DFT results

| compound | system | functional | remark | result |
|---|---|---|---|---|
| amorphous oxide with a metal composition of In:Ga:Zn = 3:2:1 | In atom (neighbours O at 2.13, 2.14, 2.15 and 2.21 Å; nearest metal Zn at 3.13 Å; 2.16 Å from the defect) with the most spin in its sphere at an O vacancy with one H 3.1 Å away (charge 0; as H on metal; the missing O was bonded to 2 In and 2 Ga; the metals nearest to the vacant site are Zn at 2.2 Å, In at 2.2 Å, In at 2.3 Å, In at 2.5 Å and Ga at 3.6 Å) | LAK on r2SCAN geometries | a learned potential made the glass; it may ionize in a larger cell; this form is never the stable one in HSE06 | integrated s spin density within the atom's PAW sphere 0.117 electrons; on-site p spin magnetisation within the PAW radius 0.062 electrons; spin-up minus spin-down d occupation in the atom's PAW sphere 0.004 electrons |
| amorphous gallium zinc oxide with an atomic Ga:Zn ratio of 1:1 | Ga atom (neighbours O at 1.78, 1.84 and 1.90 Å; nearest metal Zn at 2.68 Å; 1.56 Å from the defect) with the most spin in its sphere at an O vacancy (charge +1; the missing O was bonded to 2 Ga and 1 Zn; nearest metals Ga at 1.6 Å, Ga at 2.0 Å, Zn at 2.4 Å, Zn at 3.1 Å and Zn at 3.2 Å) | LAK on r2SCAN geometries | a learned potential made the glass; this form is never the stable one in HSE06 | integrated s spin density within the atom's PAW sphere 0.091 electrons; on-site p spin magnetisation within the PAW radius 0.113 electrons; spin-up minus spin-down d occupation in the atom's PAW sphere 0.009 electrons |
| amorphous InGaZnO4 of low density (5.24 g/cm³) | In atom (neighbours O at 2.05, 2.10, 2.21, 2.24, 2.25 and 2.50 Å; nearest metal Ga at 3.08 Å; 5.94 Å from the defect) at an O vacancy with one H 2.5 Å away (charge 0; as H on metal; the missing O was bonded to 1 In, 1 Ga and 1 Zn; the metals nearest to the vacant site are In at 2.0 Å, Zn at 2.2 Å, In at 2.6 Å, Ga at 3.1 Å and Zn at 3.1 Å) | LAK on r2SCAN geometries | a learned potential made the glass; this form is never the stable one in HSE06 | integrated s spin density within the atom's PAW sphere 0.001 electrons; on-site p spin magnetisation within the PAW radius 0.000 electrons; spin-up minus spin-down d occupation in the atom's PAW sphere 0.000 electrons |
| amorphous oxide with a metal composition of In:Ga:Zn = 5:1:6 | In atom (neighbours O at 2.03, 2.16, 2.17, 2.18, 2.25 and 2.36 Å; nearest metal In at 3.15 Å; 5.31 Å from the defect) at an O vacancy with one H 4.0 Å away (charge 0; as H on metal; the missing O was bonded to 4 Zn; the metals nearest to the vacant site are Zn at 1.7 Å, Zn at 1.9 Å, Zn at 2.0 Å, In at 2.5 Å and Zn at 3.2 Å) | HSE06 on r2SCAN geometries | a learned potential made the glass; it may ionize in a larger cell; this form is never the stable one in HSE06 | integrated s spin density within the atom's PAW sphere 0.003 electrons; on-site p spin magnetisation within the PAW radius 0.002 electrons; spin-up minus spin-down d occupation in the atom's PAW sphere 0.001 electrons |
| amorphous indium zinc oxide with an atomic In:Zn ratio of 1:1 | O atom (neighbours Zn at 1.99 Å (which has 4 O), Zn at 2.01 Å (4 O), In at 2.01 Å (3 O); 3.89 Å from the defect) at an O vacancy holding one H (charge 0; as H on metal; the missing O was bonded to 1 In and 2 Zn; nearest metals Zn at 1.6 Å, In at 2.1 Å, Zn at 2.3 Å, In at 2.9 Å and Zn at 3.4 Å) | r2SCAN | a learned potential made the glass; this form is never the stable one in HSE06 | integrated s spin density within the atom's PAW sphere 0.002 electrons; on-site p spin magnetisation within the PAW radius 0.063 electrons |
| amorphous oxide with a metal composition of In:Ga:Zn = 4:2:3 | Zn atom (neighbours O at 1.94, 1.95, 1.98 and 2.35 Å; nearest metal Ga at 2.87 Å; 1.92 Å from the defect) at an O vacancy with one H 3.1 Å away (charge 0; as H on metal; the missing O was bonded to 1 In, 1 Ga and 2 Zn; the metals nearest to the vacant site are Zn at 1.9 Å, In at 2.2 Å, In at 2.4 Å, Ga at 2.7 Å and Ga at 3.4 Å) | LAK on r2SCAN geometries | a learned potential made the glass; it may ionize in a larger cell; this form is never the stable one in HSE06 | integrated s spin density within the atom's PAW sphere 0.015 electrons; on-site p spin magnetisation within the PAW radius 0.012 electrons; spin-up minus spin-down d occupation in the atom's PAW sphere 0.007 electrons |
| amorphous gallium zinc oxide with an atomic Ga:Zn ratio of 5:1 | Ga atom (neighbours O at 1.85, 1.92, 1.92, 1.94 and 2.02 Å; nearest metal Ga at 2.88 Å; 4.95 Å from the defect) at an O vacancy with one H 2.3 Å away (charge 0; as H on metal; the missing O was bonded to 3 Ga; the metals nearest to the vacant site are Ga at 1.8 Å, Ga at 2.0 Å, Ga at 2.2 Å, Ga at 3.1 Å and Zn at 3.4 Å) | LAK on r2SCAN geometries | a learned potential made the glass; this form is never the stable one in HSE06 | integrated s spin density within the atom's PAW sphere 0.003 electrons; on-site p spin magnetisation within the PAW radius 0.002 electrons; spin-up minus spin-down d occupation in the atom's PAW sphere 0.001 electrons |
| amorphous In-Ga oxide (In:Ga = 1:1) | In atom (neighbours O at 2.14, 2.14, 2.15, 2.15 and 2.19 Å; nearest metal Ga at 3.02 Å; 7.16 Å from the defect) at an O vacancy holding one H (charge 0; as H on metal; the missing O was bonded to 1 In and 2 Ga; nearest metals Ga at 1.8 Å, In at 2.1 Å, Ga at 2.8 Å, In at 3.5 Å and Ga at 3.7 Å) | HSE06 on r2SCAN geometries | a learned potential made the glass; it may ionize in a larger cell; this form is never the stable one in HSE06 | integrated s spin density within the atom's PAW sphere 0.003 electrons; on-site p spin magnetisation within the PAW radius 0.001 electrons; spin-up minus spin-down d occupation in the atom's PAW sphere 0.000 electrons |